DFT results

## Pd$_{7}$Ni$_{5}$(100) in C2/m, #12, d$_{slab}$ = 5.4 Å
MACE-MPA-0 (machine-learned potential) results
surface formation energy: 1.58 J/m²

## SnGe3Se3Te in R3m, (11-20) surface, 8.1 Å film
SevenNet-l3i5 (machine-learned potential) results
surface formation energy: 0.21 J/m²

## KCl$_{2}$(001) in C2/m, #12, d$_{slab}$ = 8.8 Å
r²SCAN results
surface formation energy: 0.20 J/m²

## YCoSi(100) in P4/nmm, #129, d$_{slab}$ = 5.9 Å
BEEF-vdW results
remark: doubtful: it includes the strain energy of another functional's geometry
surface formation energy: 1.73 J/m²

## CoPt2Cu2 in R-3m, (10-11) surface, 9.2 Å film
r²SCAN results
surface formation energy: 1.89 J/m²

## CeRuSn(010) in C2/m, #12, d$_{slab}$ = 9.5 Å
PET-OMat-S (machine-learned potential) results
surface formation energy: 0.96 J/m²

## La$_{2}$CrGa$_{6}$(110) in Fm$\bar{3}$m, #225, d$_{slab}$ = 12.6 Å
HSE06 results
remark: not the ground state; doubtful: it includes the strain energy of another functional's geometry
surface formation energy: 1.07 J/m²

## CaY$_{2}$Au$_{3}$(101) in P4/mmm, #123, d$_{slab}$ = 10.1 Å
PBEsol results
surface formation energy: 1.24 J/m²

## FrLi$_{2}$As(010) in Pmmn, #59, d$_{slab}$ = 14.1 Å
PBEsol results
surface formation energy: 0.35 J/m²

## Sc4IrNi2 in R-3m, (0001) surface, 21.5 Å film
r²SCAN results
surface formation energy: 1.03 J/m²

## Sc$_{2}$Ru$_{3}$In(100) in Cmmm, #65, d$_{slab}$ = 4.4 Å
r²SCAN results
surface formation energy: 1.90 J/m²

## BaScSi(100) in P4/nmm, #129, d$_{slab}$ = 11.9 Å
LDA results
remark: doubtful: it includes the strain energy of another functional's geometry
surface formation energy: 1.00 J/m²

## PtCu$_{3}$(11$\bar{2}$0) in R$\bar{3}$m, #166, d$_{slab}$ = 6.6 Å
MEAM (force field) results
surface formation energy: 1.65 J/m²

## Rb2CaBr4 in C2/m, (100) surface, 12.2 Å film
LDA results
remark: doubtful: it includes the strain energy of another functional's geometry
surface formation energy: 0.17 J/m²

## PtBiSb(001) in P2$_{1}$3, #198, d$_{slab}$ = 13.2 Å
LDA results
remark: doubtful: it includes the strain energy of another functional's geometry
surface formation energy: 0.94 J/m²

## SrCaMgAsSb(100) in Cmc2$_{1}$, #36, d$_{slab}$ = 4.5 Å
HSE06 results
surface formation energy: 0.71 J/m²

## lanthanum fluorosulfide(11$\bar{2}$0) in P$\bar{6}$m2, #187, d$_{slab}$ = 4.1 Å
vdW-DF-cx results
remark: doubtful: it includes the strain energy of another functional's geometry
surface formation energy: 0.70 J/m²

## Y3Sb2S in P-3m1, (10-10) surface, 3.6 Å film
PET-OMAD-S (machine-learned potential) results
surface formation energy: 1.33 J/m²

## V$_{4}$Fe$_{4}$Ir$_{5}$(100) in I4/m, #87, d$_{slab}$ = 9.4 Å
PBEsol results
remark: doubtful
surface formation energy: 3.47 J/m²

## VB$_{3}$(001) in C2/m, #12, d$_{slab}$ = 16.5 Å
r²SCAN results
surface formation energy: 3.66 J/m²

## AgIn$_{4}$(110) in I4/m, #87, d$_{slab}$ = 9.8 Å
PET-OMAD-S (machine-learned potential) results
remark: doubtful: the cells may differ in a second way, such as a distortion that only some of them made, so their differences needn't come from the stated change
surface formation energy: 0.45 J/m²

## ordered FrBr$_{0.8}$I$_{0.2}$(100) in Immm, #71, d$_{slab}$ = 5.2 Å
r2SCAN+D3(BJ) results
surface formation energy: 0.19 J/m²

## GaAlNAs in Pmn21, (100) surface, 13.9 Å film
HSE06 results
remark: doubtful: it includes the strain energy of another functional's geometry
surface formation energy: 0.44 J/m²

## Ga$_{6}$P$_{5}$As(10$\bar{1}$0) in P31m, #157, d$_{slab}$ = 11.6 Å
SOGGA results
remark: doubtful: it includes the strain energy of another functional's geometry
surface formation energy: 0.78 J/m²

## Sc$_{2}$MoGa$_{5}$(100) in I4mm, #107, d$_{slab}$ = 12.3 Å
HSE06 results
remark: doubtful: it includes the strain energy of another functional's geometry
surface formation energy: 1.35 J/m²

## CdZn$_{2}$S$_{3}$(11$\bar{2}$0) in R3m, #160, d$_{slab}$ = 5.8 Å
r²SCAN results
surface formation energy: 0.47 J/m²

## LaSnSe in P4/nmm, (100) surface, 12.5 Å film
HSE06 results
remark: doubtful: it includes the strain energy of another functional's geometry
surface formation energy: 0.87 J/m²

## Zr$_{3}$CoGe$_{2}$(100) in Pnma, #62, d$_{slab}$ = 10.6 Å
r²SCAN results
surface formation energy: 1.74 J/m²

## Ca$_{3}$ZrPd$_{4}$(110) in P4/mmm, #123, d$_{slab}$ = 7.2 Å
r²SCAN results
surface formation energy: 0.93 J/m²

## PdAu4Ag3 in I4/mmm, (100) surface, 4.0 Å film
r2SCAN+SOC results
remark: doubtful: it includes the strain energy of another functional's geometry
surface formation energy: 1.19 J/m²

## Y4Ir2Pd in R-3m, (10-11) surface, 12.3 Å film
PBEsol results
surface formation energy: 1.46 J/m²

## tetragonal YNbO4 in I41/a, (001) surface, 8.2 Å film
LDA results
remark: doubtful: it includes the strain energy of another functional's geometry
surface formation energy: 1.14 J/m²